DFT results

Calculations on a (100) slab of BaFeRhAs$_{2}$ [No. 119] (6.0 Å thick film) with HSE12 yield a net magnetization of 0.5 μB/atom.
With LAK, we obtain for the (110) surface of Rb2CuCl2Br2 [Cmce] (9.8 Å film) (remark: doubtful) a net magnetization of 0.1 μB/atom.
With r2SCAN meta-GGA, we obtain for the (11-20) surface of RuTlF6 [R-3m] (11.5 Å film) a net magnetization of 0.4 μB/atom.
Calculations on half-Heusler MnRhSb with DFT-LDA yield a net magnetization of 1.1 μB/atom. In the lab, MnRhSb (F-43m) shows a saturation moment per atom of 1.21 μB (C1_b half-Heusler).
Calculations on a (100) surface slab of TiPt$_{8}$ (~8 Å thick, outermost Pt replaced by Ni) with r2SCAN meta-GGA yield a net magnetization of 0.4 μB/atom.
With HSE06 hybrid DFT, we obtain for Fe$_{2}$Pt$_{4}$Ni$_{3}$ [No. 12] a net magnetization of 1.2 μB/atom.
Calculations on a (110) slab of PuRu [No. 221] (7.0 Å thick film) with PBEsol+SOC (remark: doubtful) yield a net magnetization of 2.0 μB/atom.
Calculations on a (0001) surface slab of TiCo$_{3}$ (~8 Å thick, outermost Ti replaced by Ta) with WC yield a net magnetization of 0.6 μB/atom.
Calculations on the (100) surface of HfNbTi2O8 [Cmmm] (9.9 Å film) with r2SCAN meta-GGA yield a net magnetization of 0.1 μB/atom.
With DFT-LDA, we obtain for NiGaSi$_{2}$O$_{6}$ [No. 146] a net magnetization of 0.1 μB/atom.
Calculations on Mg$_{3}$La$_{2}$Co$_{2}$ [No. 12] with BEEF-vdW yield a net magnetization of 0.1 μB/atom.
With r2SCAN+rVV10, we obtain for CsRb$_{2}$Cr$_{3}$Se$_{6}$ [No. 8] a net magnetization of 0.8 μB/atom.
Calculations on a (10$\bar{1}$0) slab of CsVI$_{3}$ [No. 194] (6.9 Å thick film) with GGA-PBEsol (remark: not the ground state) yield a net magnetization of 0.6 μB/atom.
With r2SCAN meta-GGA, we obtain for a (100) slab of MnFe$_{2}$Ni [No. 139] (6.9 Å thick film) a net magnetization of 2.5 μB/atom.
With GGA-PBEsol, we obtain for a (0001) slab of Mn$_{2}$Ga$_{2}$Sn [No. 164] (5.0 Å thick film) a net magnetization of 1.4 μB/atom.
With N12, we obtain for a (11$\bar{2}$0) slab of Fe$_{3}$Ni$_{5}$ [No. 160] (4.9 Å thick film) a net magnetization of 1.4 μB/atom.